When a neutral V interstitial in CsInVCl6 (space group P312) (27-atom cell, from the pure elements) is calculated with PBEsol (remark: not the ground state), the defect formation energy is 1.13 eV.
We ran r2SCAN on a neutral C monovacancy (V$_{C}$) in Ti$_{2}$GaC (space group R$\bar{3}$m, No. 166) (28-atom cell, chemical potentials of the pure elements) and found that its defect formation energy is 3.43 eV.
When a neutral Cr monovacancy (V$_{Cr}$) in Cr$_{2}$RhN (space group P$\bar{6}$m2, No. 187) (36-atom cell, chemical potentials of the pure elements) is calculated with SOGGA (remark: doubtful: it includes the strain energy of another functional's geometry), the defect formation energy is 2.87 eV.
We ran optB88-vdW on a neutral Mg-on-Hf antisite defect (Mg$_{Hf}$) in MgZnHfO$_{4}$ (space group Imma, No. 74) (28-atom cell, chemical potentials of the pure elements) (remark: doubtful: it includes the strain energy of another functional's geometry) and found that its defect formation energy is 6.87 eV.
When a neutral Al monovacancy (V$_{Al}$) (site 1 of 3) in ordered Ga$_{0.5}$Al$_{0.5}$Sb (space group Pmm2, No. 25) (24-atom cell, chemical potentials of the pure elements) is calculated with r²SCAN+rVV10 (remark: doubtful: it includes the strain energy of another functional's geometry), the defect formation energy is 2.68 eV.
When a neutral Ba-on-Pr antisite defect (Ba$_{Pr}$) in Ba$_{2}$PrSbO$_{6}$ (space group R$\bar{3}$, No. 148) (40-atom cell, chemical potentials of the pure elements) is calculated with BEEF-vdW (remark: doubtful: it includes the strain energy of another functional's geometry), the defect formation energy is 2.89 eV.
We ran HSE06 on a neutral P monovacancy (V$_{P}$) (next to 2 Ga and 2 In) in ordered In$_{0.75}$Ga$_{0.25}$P (space group I2$_{1}$2$_{1}$2$_{1}$, No. 24) (32-atom cell, chemical potentials of the pure elements) (remark: doubtful: it includes the strain energy of another functional's geometry) and found that its defect formation energy is 2.97 eV.
When a neutral Te monovacancy (V$_{Te}$) (next to 4 Cd) in Cd$_{3}$ZnSTe$_{3}$ (space group Amm2, No. 38) (32-atom cell, chemical potentials of the pure elements) is calculated with PBEsol, the defect formation energy is 1.48 eV.
We ran PET-OMat-S (machine-learned potential) on a neutral Ir vacancy (next to 10 Ir and 2 Nb) in NbIr8 (space group I4/mmm) (27-atom cell, Nb-rich) and found that its defect formation energy is 1.84 eV.
When a neutral Sb monovacancy (V$_{Sb}$) in Sr$_{3}$Ca$_{2}$Sb$_{3}$ (space group P6$_{3}$/mcm, No. 193) (32-atom cell, chemical potentials of the pure elements) is calculated with r2SCAN, the defect formation energy is 3.59 eV.
We ran LAK on a neutral Sc vacancy in ScInGaN3 (space group C2/m) (24-atom cell, from the pure elements) (remark: doubtful: it includes the strain energy of another functional's geometry) and found that its defect formation energy is 8.64 eV.
When a neutral Al monovacancy (V$_{Al}$) in MnAu$_{2}$Al (space group P6$_{3}$/mmc, No. 194) (32-atom cell, chemical potentials of the pure elements) is calculated with SevenNet-l3i5 (machine-learned potential), the defect formation energy is 1.18 eV.
When a neutral Au-on-Sn antisite defect (Au$_{Sn}$) in Zr$_{6}$AuSn$_{2}$ (space group P31m, No. 157) (27-atom cell, chemical potentials of the pure elements) is calculated with PBEsol, the defect formation energy is 0.99 eV.
When a neutral Al-on-Ti antisite in TiCo4Al3 (space group I4/mmm) (32-atom cell, from the pure elements) is calculated with r2SCAN, the defect formation energy is 0.21 eV.
When a neutral N interstitial defect (N$_{i}$) in TiNiSi-type YPdAl (24-atom cell, chemical potentials of the pure elements) is calculated with r2SCAN, the defect formation energy is -1.06 eV.
When a neutral Hf monovacancy (V$_{Hf}$) in Ti$_{2}$Hf$_{2}$MoC$_{5}$ (space group R$\bar{3}$m, No. 166) (40-atom cell, chemical potentials of the pure elements) is calculated with PBEsol, the defect formation energy is 7.55 eV.
When a neutral As-on-Al antisite defect (As$_{Al}$) (site 7 of 7) in InAl$_{7}$P$_{4}$As$_{4}$ (space group Pm, No. 6) (32-atom cell, chemical potentials of the pure elements) is calculated with HSE06 (remark: doubtful: it includes the strain energy of another functional's geometry), the defect formation energy is 2.82 eV.
We ran HSE06 on a neutral Ag interstitial in ZnN6 (space group P1) (28-atom cell, Zn-rich) (remark: doubtful: it includes the strain energy of another functional's geometry) and found that its defect formation energy is 3.05 eV.
When a neutral Zn-on-Ru antisite defect (Zn$_{Ru}$) in Hf$_{2}$RuZn (space group P4/mmm, No. 123) (32-atom cell, chemical potentials of the pure elements) is calculated with GAM, the defect formation energy is 1.25 eV.
We ran r2SCAN on a neutral Ni monovacancy (V$_{Ni}$) in PtNiSb$_{4}$ (space group P2/m, No. 10) (24-atom cell, chemical potentials of the pure elements) and found that its defect formation energy is 2.09 eV.
We ran r²SCAN+rVV10 on a neutral S vacancy (site 3 of 5) in CdHg3ZnS5 (space group Cm) (30-atom cell, from the pure elements) and found that its defect formation energy is 1.40 eV.
When a neutral Ge-on-Pt antisite defect (Ge$_{Pt}$) (site 3 of 3) in Ca$_{2}$Pt$_{4}$NiGe$_{3}$ (space group P$\bar{4}$m2, No. 115) (30-atom cell, chemical potentials of the pure elements) is calculated with OFR2 (remark: doubtful: it includes the strain energy of another functional's geometry), the defect formation energy is 0.95 eV.
When a neutral Te vacancy (next to 2 Cd and 2 Zn) in Cd3ZnSe2Te2 (space group Pmm2) (32-atom cell, from the pure elements) is calculated with r²SCAN+SOC (remark: doubtful: it includes the strain energy of another functional's geometry), the defect formation energy is 2.69 eV.
When a neutral Ge interstitial (Ge$_{i}$) in AcMoGeO$_{6}$ (space group P312, No. 149) (27-atom cell, chemical potentials of the pure elements) is calculated with r2SCAN (remark: doubtful: it includes the strain energy of another functional's geometry), the defect formation energy is 2.59 eV.
When a neutral C interstitial defect (C$_{i}$) in RhZn$_{7}$ (space group Fm$\bar{3}$m, No. 225) (supercell size: 32 atoms, chemical potential limit: Zn-rich) is calculated with WC (remark: doubtful: it includes the strain energy of another functional's geometry), the defect formation energy is 2.76 eV.
When a neutral Al vacancy (next to 2 Al, 8 Cu and 1 Ni) in NiCu5Al4 (space group Cm) (30-atom cell, from the pure elements) is calculated with LDA (remark: doubtful: it includes the strain energy of another functional's geometry), the defect formation energy is 2.42 eV.
We ran GAM on a neutral Te monovacancy (V$_{Te}$) in Y$_{2}$PTe (space group R$\bar{3}$m, No. 166) (28-atom cell, chemical potentials of the pure elements) (remark: doubtful: it includes the strain energy of another functional's geometry) and found that its defect formation energy is 2.54 eV.
We ran PBEsol on a neutral In monovacancy (V$_{In}$) in Ag$_{4}$CuIn (space group P3m1, No. 156) (24-atom cell, chemical potentials of the pure elements) (remark: doubtful) and found that its defect formation energy is -0.40 eV.
We ran SevenNet-0 (machine-learned potential) on a neutral Cu-on-S antisite defect (Cu$_{S}$) in FeCu$_{4}$S$_{4}$ (space group I$\bar{4}$2m, No. 121) (36-atom cell, chemical potentials of the pure elements) and found that its defect formation energy is 2.21 eV.
We ran r²SCAN+SOC on a neutral S-on-Sn antisite defect (S$_{Sn}$) in PbSnSTe (space group P$\bar{1}$, No. 2) (32-atom cell, chemical potentials of the pure elements) (remark: doubtful: it includes the strain energy of another functional's geometry) and found that its defect formation energy is 1.32 eV.
We ran PBEsol on a neutral Y-on-Sc antisite in YScAs2O8 (space group I-4m2) (48-atom cell, from the pure elements) and found that its defect formation energy is -0.95 eV.
We ran SevenNet-0 (machine-learned potential) on a neutral Au interstitial (Au$_{i}$) in Sr$_{8}$Pd$_{5}$Au (space group I$\bar{4}$, No. 82) (28-atom cell, chemical potentials of the pure elements) (remark: doubtful: the cell, or its vacuum, may be too small for this result) and found that its defect formation energy is -0.38 eV.